DFT results

At the SevenNet-l3i5 (machine-learned potential) level, IrRu$_2$Fe$_6$Ni$_3$ in Cmmm shows an E$_{form}$ of -0.02 eV/atom. According to WC, the (11-20) surface of BeZn2S2Se in P3m1 (7.5 Å film) has a VBM depth below vacuum of 5.98 eV. According to PBE+D3(BJ), a two-dimensional (2D) nanosheet of YMoSe$_3$ in P3m1 (1L nanosheet) has an E$_{form}$ of -0.70 eV/atom. At the r²SCAN level, K$_4$Na$_4$O$_2$I$_3$Cl in Amm2 shows an average nearest-neighbor distance for chlorine atoms of 3.008 Å. At the GGA-PBEsol level, a substitutional silicon impurity at the aluminum site (SiAl) in AlPO$_4$ in I-4 (site fraction 1/5) shows a cell length a of 5.010 Å, a c of 7.389 Å, an average bond length at the dopant site (4 nearest neighbors) of 1.637 Å and a relative change in volume per atom of -1.299 %. At the optB88-vdW level, a substitutional boron impurity at the silicon site (BSi) in TaSiC$_2$ in P3m1 (B doping level: 11.1%) shows a D(E) averaged from about 0.4 eV below to about 0.4 eV above E$_F$ of 0.414 states/eV per atom. According to SevenNet-0 (machine-learned potential), CsRbSnCl6 in F-43m has a Hill shear modulus of 2.67 GPa, a Young's modulus (Voigt–Reuss–Hill average) of 7.20 GPa, a largest normal-mode wavenumber at the simulation cell's Brillouin-zone center of 274.5 cm^-1, a ΔE$_{mix}$ vs. Fm-3m Cs$_2$SnCl$_6$ and Fm-3m Rb$_2$SnCl$_6$ of 1.568 meV atom⁻¹, a ν$_{VRH}$ of 0.346 and a polycrystalline longitudinal elastic wave velocity v$_l$ of 1.935 km s⁻¹. According to PET-OMat-S (machine-learned potential), a (110)-oriented surface of MnZn in Pm-3m (d$_{slab}$ = 8.3 Å) has a γ$_{surf}$ of 1.39 J m-2. According to PBE0@PBE, Na2Be2O3 in P21/c has a calculated widest band gap in the vicinity of the Fermi level of 6.964 eV and a calculated HOMO-LUMO energy gap ΔE$_{HL}$ of 6.964 eV. At the GGA-PBEsol level, neutral interstitial oxygen ($\mathrm{O_{i}}$) in Hf$_5$C$_4$N in R-3m (30 atoms/cell) shows a D(E) averaged from about 0.4 eV below to about 0.4 eV above E$_F$ of 0.173 states/eV per atom. At the GGA-PBE level, a substitutional indium impurity at the aluminum site (InAl) in CoAl in P4/mmm (-2% (001) epitaxial strain, dopant fraction 1/16) (remark: doubtful: the average over energy may be far from the value at the Fermi level itself, and can even change the other way) shows a D(E) averaged from about 0.4 eV below to about 0.4 eV above E$_F$ of 0.458 states/eV per atom. According to GGA-PBE, a (0001)-oriented surface of hexagonal GeO$_2$ (d$_{slab}$ = 5.8 Å) has a calculated lowest direct bandgap of 2.037 eV. Measurements on bulk GeO2 (hexagonal, quartz type, P3121) find a band gap of 6.6 eV.